DFT results

compound & symmetry & case & functional & remark & result \\
\hline
reaction H2* + Cl* → HCl* + H* on Al-terminated D023-ZrAl3(110) & - & - & RPBE//rev-vdW-DF2 & not checked against measurements & Δ_rE for separately adsorbed species 1.29 eV \\
Si-doped BP (F-43m, 6.7×10²⁰ cm⁻³, 1.56% of P sites substituted) & - & neutral dopants in a periodic supercell, undoped r2SCAN lattice parameters, without SOC & TASK on r²SCAN geometries & not checked against measurements & E_V − E_F 0.248 eV; conduction band edge energy measured from the Fermi level 1.657 eV \\
Br-covered Si(001)-2×1 & - & neutral Pb atom on Si's site, 2.36 nm² cell & ωB97M-V//r²SCAN+rVV10 & r2SCAN+rVV10 missed its lab check & layer-9-to-top-layer segregation energy, negative values favour segregation -0.11 eV; segregation energy from the ninth to the second atomic layer, negative if favourable -0.16 eV; E_seg, 9th → 3rd layer, between dimer rows (negative if favorable) -0.25 eV; third-layer segregation energy under a dimer row, referenced to the ninth layer, negative if favourable 0.07 eV; E(layer 4, between dimer rows) − E(layer 9) -0.23 eV; E(layer 4, under a dimer row) − E(layer 9) 0.17 eV \\
non-crystalline In-Zn oxide of metal composition In:Zn = 2:1 & - & O atom (bonded to 2 In and 2 Zn; 3.57 Å from the defect) at interstitial H (charge +1; as a hydroxyl; nearest metals In at 2.5 Å, In at 2.6 Å, Zn at 2.7 Å, In at 2.8 Å and Zn at 2.9 Å) & r²SCAN & not checked against measurements; a learned potential made the glass; without the cell's charged background, about 0.2 eV higher per unit of positive charge; with the core hole its sign may differ & initial-state contribution to the O 1s binding energy shift from the average over O atoms in the defect-free film -0.01 eV; initial-state O 1s core-level binding energy shift relative to the same atom in the defect-free structure 0.26 eV \\
3C-SiC & F-43m, No. 216 & Zn-on-Si substitution (Zn_Si), 3C polytype, charge +1, spin 3/2, about Td symmetry, nucleus: Si with 4 C at 1.88 to 1.89 Å, 4.64 Å from the atom with the most spin, mean of 12 alike & r²SCAN on HSE06 geometries & the isotropic part lacks core polarization & ²⁹Si isotropic hyperfine coupling constant 0.42 MHz; anisotropic part b of the silicon-29 hyperfine interaction (where A∥ = a + 2b) -0.39 MHz \\
substrate-free Hf₀.₅Zr₀.₅O₂ film 6 cation layers thick, cut parallel to the (100) plane of the antipolar Pbca crystal & - & indexing cell: 10.0 × 5.2 × 5.1 Å, cation order: alternating Hf/Zr planes, NH₃ coverage: 2 per 27 Å² cell on each face & one-shot HSE06 on r²SCAN+rVV10 orbitals and geometries & not checked against measurements; sensitive to the arrangement of H; the k-mesh can miss a band edge & electron affinity measured from the bulk E_C to the mean of the two surface vacuum levels -0.32 eV \\
bare monoclinic ZrO2(-111) & - & ordered monolayer of the thiol C11H25NS (R-SH → RS* + H*, R = 11-aminoundecyl, H* on a surface anion) & optB88-vdW on rev-vdW-DF2 geometries & this kind of calculation missed its lab check; at one density or more, protons moved, so the layer isn't quite the equation's product & surface density that minimises the energy per molecule, of the two values 2.25 and 4.51 2.25 molecules/nm² \\
HfO₂ & Pca2₁, No. 29 & Y–H defect pair (Y_Hf–Hᵢ), charge +1, spin 1/2, about C1 symmetry, nucleus: O with 3 Hf at 2.06 to 2.31 Å and 1 O at 2.36 Å, 2.36 Å from the atom with the most spin & r²SCAN on HSE06 geometries & the electron may be partly the host's own; in a test radical the isotropic part was over 25% off the all-electron value & Fermi contact hyperfine coupling a_iso of ¹⁷O -52.6 MHz; anisotropic ¹⁷O hyperfine coupling constant b (A∥ = a + 2b) -49.5 MHz \\
amorphous oxide with a metal composition of In:Ga:Zn = 1:3:6 & - & Ga atom (with a share of the trapped electrons; neighbours O at 1.90, 1.94 and 1.99 Å; nearest metal Zn at 2.47 Å; 1.79 Å from the defect) at an O vacancy holding one H (charge -1; as H on metal; the missing O was bonded to 1 Ga and 3 Zn; nearest metals Zn at 1.7 Å, Ga at 1.8 Å, Zn at 2.1 Å, Zn at 2.1 Å and Ga at 3.4 Å) & r²SCAN & a learned potential made the glass; it may ionize in a larger cell; metals trap two of the electrons, and in HSE06 such forms are almost never as stable as charge +1 & gain ΔN_s in sphere-integrated s-state occupation, referenced to the same atom in the defect-free system 0.15 \\
the reaction Co(Me-amd)2* + H* → Co(Me-amd)* + HMe-amd* on Si-terminated CoSi2(111) precovered with 8.1 H per nm² & - & 1.49 nm² cell, HMe-amd: N,N'-dimethylacetamidine, Me-amd: N,N'-dimethylacetamidinate & rev-vdW-DF2 & this method missed its lab check on clean surfaces' barriers; it may split as it lands; the layer has a lower arrangement that the search missed & activation barrier with respect to the separately adsorbed reactants 1.26 eV \\
non-crystalline In-Zn oxide of metal composition In:Zn = 1:5 & - & Zn atom (bonded to 4 O; 2.79 Å from the defect) at an O vacancy holding two H (charge +2; as one H on metal and a hydroxyl; the missing O was bonded to 4 Zn; nearest metals Zn at 1.7 Å, Zn at 2.0 Å, Zn at 2.2 Å, Zn at 2.6 Å and In at 3.1 Å) & r²SCAN & such values missed their lab check; a learned potential made the glass; includes a lasting rearrangement of the glass & ⁶⁷Zn C_Q 18.1 MHz; EFG asymmetry parameter η 0.28 \\
rock salt Al0.67Sc0.33N with C on 4.17% of the anion sites and O on 4.17% of the anion sites & - & 0 GPa, Al₃₂Sc₁₆C₂N₄₄O₂ quasirandom supercell, single configuration & r²SCAN+rVV10 & - & effective number of nearest neighbors of C 5.8; mean bond length of carbon atoms 2.094 Å; effective number of nearest neighbors of O 4.7; mean bond length of oxygen atoms 2.083 Å \\